Compound	System	Theory	Remark	Result
gaseous Te(SiH3)	name: (silyl)tellurium	binary-encounter-Bethe (BEB) theory on Hartree-Fock orbitals with an ωB97M-V threshold	not checked against measurements	maximum total ionisation cross section by electron impact 9.86 Å²; electron energy at which the ionization cross section peaks 54 eV
gaseous SnMe3(NMe2)	name: (dimethylamido)trimethyltin	binary-encounter-Bethe (BEB) theory on Hartree-Fock orbitals with an ωB97M-V threshold	not checked against measurements	maximum total ionisation cross section by electron impact 20.8 Å²; electron energy at which the ionization cross section peaks 71 eV
gaseous Mo(cod)(CO)	name: carbonyl(1,5-cyclooctadiene)molybdenum	binary-encounter-Bethe (BEB) theory on Hartree-Fock orbitals with an ωB97M-V threshold	not checked against measurements; Hartree-Fock's electronic state may differ from DFT's	maximum total ionisation cross section by electron impact 28.8 Å²; electron energy at which the ionization cross section peaks 73 eV
gaseous AlH3(NH3)	name: amminetrihydridoaluminium	binary-encounter-Bethe (BEB) theory on Hartree-Fock orbitals with an ωB97M-V threshold	not checked against measurements	maximum total ionisation cross section by electron impact 7.76 Å²; electron energy at which the ionization cross section peaks 60 eV
gaseous Ti(OiPr)2	name: diisopropoxotitanium	binary-encounter-Bethe (BEB) theory on Hartree-Fock orbitals with an ωB97M-V threshold	not checked against measurements; Hartree-Fock's electronic state may differ from DFT's	maximum total ionisation cross section by electron impact 22.4 Å²; electron energy at which the ionization cross section peaks 80 eV
gaseous Ni(CO)2(CNMe)	name: dicarbonyl(methyl isocyanide)nickel	binary-encounter-Bethe (BEB) theory on Hartree-Fock orbitals with an ωB97M-V threshold	not checked against measurements; its ionization threshold is unsure; Hartree-Fock's electronic state may differ from DFT's	maximum total ionisation cross section by electron impact 14.2 Å²; electron energy at which the ionization cross section peaks 100 eV
gaseous RuEt(CO)2	name: dicarbonyl(ethyl)ruthenium	binary-encounter-Bethe (BEB) theory on Hartree-Fock orbitals with an ωB97M-V threshold	not checked against measurements; Hartree-Fock's electronic state may differ from DFT's	maximum total ionisation cross section by electron impact 15.9 Å²; electron energy at which the ionization cross section peaks 83 eV
gaseous Co(NH2)2	name: diamidocobalt	binary-encounter-Bethe (BEB) theory on Hartree-Fock orbitals with an ωB97M-V threshold	not checked against measurements; its ionization threshold is unsure; Hartree-Fock's electronic state may differ from DFT's	maximum total ionisation cross section by electron impact 8.42 Å²; electron energy at which the ionization cross section peaks 84 eV
gaseous SiMe2Ph	name: dimethyl(phenyl)silicon	binary-encounter-Bethe (BEB) theory on Hartree-Fock orbitals with an ωB97M-V threshold	not checked against measurements	maximum total ionisation cross section by electron impact 21.7 Å²; electron energy at which the ionization cross section peaks 70 eV
gaseous InH3(PMe3)	name: trihydrido(trimethylphosphine)indium	binary-encounter-Bethe (BEB) theory on Hartree-Fock orbitals with an ωB97M-V threshold	not checked against measurements	maximum total ionisation cross section by electron impact 17.3 Å²; electron energy at which the ionization cross section peaks 70 eV
gaseous NbO2	name: niobium dioxide	binary-encounter-Bethe (BEB) theory on Hartree-Fock orbitals with an ωB97M-V threshold	not checked against measurements; Hartree-Fock's electronic state may differ from DFT's	maximum total ionisation cross section by electron impact 7.34 Å²; electron energy at which the ionization cross section peaks 84 eV
gaseous SbH2(SiH3)	name: dihydrido(silyl)antimony	binary-encounter-Bethe (BEB) theory on Hartree-Fock orbitals with an ωB97M-V threshold	not checked against measurements	maximum total ionisation cross section by electron impact 10.1 Å²; electron energy at which the ionization cross section peaks 55 eV
gaseous Si(iPr)4	name: tetraisopropylsilane	binary-encounter-Bethe (BEB) theory on Hartree-Fock orbitals with an ωB97M-V threshold	not checked against measurements	maximum total ionisation cross section by electron impact 36.1 Å²; electron energy at which the ionization cross section peaks 73 eV
gaseous GaMe2(OH2)	name: aquadimethylgallium	binary-encounter-Bethe (BEB) theory on Hartree-Fock orbitals with an ωB97M-V threshold	not checked against measurements	maximum total ionisation cross section by electron impact 12.0 Å²; electron energy at which the ionization cross section peaks 72 eV
gaseous HfCl2(NEtMe)	name: dichloro(ethylmethylamido)hafnium	binary-encounter-Bethe (BEB) theory on Hartree-Fock orbitals with an ωB97M-V threshold	not checked against measurements; Hartree-Fock's electronic state may differ from DFT's	maximum total ionisation cross section by electron impact 20.3 Å²; electron energy at which the ionization cross section peaks 72 eV
gaseous Li(allyl)	name: (allyl)lithium	binary-encounter-Bethe (BEB) theory on Hartree-Fock orbitals with an ωB97M-V threshold	not checked against measurements	maximum total ionisation cross section by electron impact 10.1 Å²; electron energy at which the ionization cross section peaks 64 eV
gaseous HOF	name: hypofluorous acid	binary-encounter-Bethe (BEB) theory on Hartree-Fock orbitals with an ωB97M-V threshold	-	maximum total ionisation cross section by electron impact 2.99 Å²
gaseous CHF2CN	name: difluoroacetonitrile	binary-encounter-Bethe (BEB) theory on Hartree-Fock orbitals with an ωB97M-V threshold	-	maximum total ionisation cross section by electron impact 6.35 Å²
gaseous CuHCl	name: chlorohydridocopper	binary-encounter-Bethe (BEB) theory on Hartree-Fock orbitals with an ωB97M-V threshold	not checked against measurements; Hartree-Fock's electronic state may differ from DFT's	maximum total ionisation cross section by electron impact 7.08 Å²; electron energy at which the ionization cross section peaks 70 eV
gaseous OsBr	name: osmium monobromide	binary-encounter-Bethe (BEB) theory on Hartree-Fock orbitals with an ωB97M-V threshold	not checked against measurements; its ionization threshold is unsure; Hartree-Fock's electronic state may differ from DFT's	maximum total ionisation cross section by electron impact 10.1 Å²; electron energy at which the ionization cross section peaks 62 eV
gaseous Mo(MeCp)(CO)(NO)	name: carbonyl(methylcyclopentadienyl)(nitrosyl)molybdenum	binary-encounter-Bethe (BEB) theory on Hartree-Fock orbitals with an ωB97M-V threshold	not checked against measurements; its ionization threshold is unsure; Hartree-Fock's electronic state may differ from DFT's	maximum total ionisation cross section by electron impact 23.8 Å²; electron energy at which the ionization cross section peaks 79 eV
gaseous AlFBr	name: bromofluoroaluminium	binary-encounter-Bethe (BEB) theory on Hartree-Fock orbitals with an ωB97M-V threshold	not checked against measurements	maximum total ionisation cross section by electron impact 7.53 Å²; electron energy at which the ionization cross section peaks 66 eV
gaseous Rh(PF3)2	name: bis(trifluorophosphine)rhodium	binary-encounter-Bethe (BEB) theory on Hartree-Fock orbitals with an ωB97M-V threshold	not checked against measurements; its ionization threshold is unsure; Hartree-Fock's electronic state may differ from DFT's	maximum total ionisation cross section by electron impact 15.3 Å²; electron energy at which the ionization cross section peaks 104 eV
gaseous Zn(OSiMe3)2	name: bis(trimethylsiloxo)zinc	binary-encounter-Bethe (BEB) theory on Hartree-Fock orbitals with an ωB97M-V threshold	not checked against measurements	maximum total ionisation cross section by electron impact 27.9 Å²; electron energy at which the ionization cross section peaks 78 eV